First-principles data

Within r2SCAN+rVV10, a substrate-free HfO₂ film 5 cation layers thick, cut parallel to the (101) plane of the tetragonal P42/nmc crystal (indexed on a 3.6 × 3.6 × 5.2 Å cell, with 2 × (O replaced by 2 F) on each face per 45 Å² cell) (remark: not checked against measurements; it may have no barrier to the lower form; only metastable) is found to have a surface stress along the cell's 7.13 Å edge (positive if tensile) of 1.05 N/m, a surface stress perpendicular to the cell's 7.13 Å edge (positive if tensile) of 3.56 N/m and a magnitude of the shear surface stress along the cell's 7.13 Å edge of 0.12 N/m.